r2SCAN+U gives the CaNdNiTaO₆ (010) surface [Pc, #7] (against: GaAs) (remark: 4f levels left out) a semilocal ionisation energy of 6.60 eV and a semilocal electron affinity of 2.55 eV.
DFT (r2SCAN) gives the RbSc₄As₂Te₃ (0001) surface [P-6m2, #187] a surface energy of 0.46 J/m².
DFT (r2SCAN) gives the Ru₂B (0001) surface [P6₃/mmc, #194] (slab: large) an adsorption energy of N by r2SCAN of -0.84 eV, an adsorption energy of O by r2SCAN of -0.30 eV and an adsorption energy of N less that of O by r2SCAN of -0.54 eV.
DFT (r2SCAN) predicts that GeS₂ (germanium disulfide) [P4₂/nmc, #137] has a net magnetic moment of 0.00 μB per atom.
hybrid DFT (HSE06) predicts that cation-ordered wurtzite Zn₃WN₄ has a formation energy of -0.29 eV per atom.
hybrid DFT (HSE06) predicts that LiGaAl₂O₂N₂ [P-4m2, #115] has a computed least direct gap of 4.78 eV, a computed band gap with spin-orbit coupling of 4.78 eV, a density of 3.81 g/cm³ and an energy above competing phases of 46 meV/atom.
r2SCAN+rVV10 gives Pt2AuSb2Te4 [P-3m1] a shear modulus of 36 GPa and a Young's modulus of 91 GPa.
DFT (r2SCAN) predicts that the (010) surface of Mg4Mo6O15 [Fmm2] has a surface energy of 1.04 J/m².
DFT (r2SCAN) gives SrZrTiTaN4 [R3m] a formation energy of -1.52 eV per atom.
DFT (r2SCAN) predicts that the CuMnS₂ (001) surface [C2/m, #12] has a surface energy of 0.55 J/m².
DFT (r2SCAN) gives Ba₂PtScO₃ [P4/nmm, #129] a volume of 18.8 Å³ per atom.
r2SCANh gives Cs8Hf2Zr2Ti11GeO35Te [P1] a volume of 18.0 Å³ per atom.